The (001) surface of Ba2Ho(BO3)2Cl [No. 11] was studied in r2SCAN+rVV10 (remark: 4f levels left out), where its semilocal electron affinity equals -0.01 eV and its semilocal ionisation energy equals 4.70 eV. The (10-14) surface of ilmenite-type MgGeO3 [R-3] was studied in r²SCAN, where its surface energy equals 1.39 J/m2.